First-principles data

* Si(100)-(2×1):H (one H per dimer atom), reaction Si-H* + Ta(NtBu)(NEt2)3 → Si-Ta(NtBu)(NEt2)2* + HNEt2 (ligand exchange on a hydrogen-ended surface), 1.18 nm² cell: r2SCAN+rVV10 (remark: crowded by its periodic images) H-N distance at the transition state (a bond that the reaction forms) 1.31 Å, Ta-Si distance at the transition state (a bond that the reaction forms) 4.42 Å, Si-H distance at the transition state (a bond that the reaction breaks) 1.86 Å, Ta-N distance at the transition state (a bond that the reaction breaks) 2.13 Å, lower bound on the transition state's imaginary frequency 946 cm-1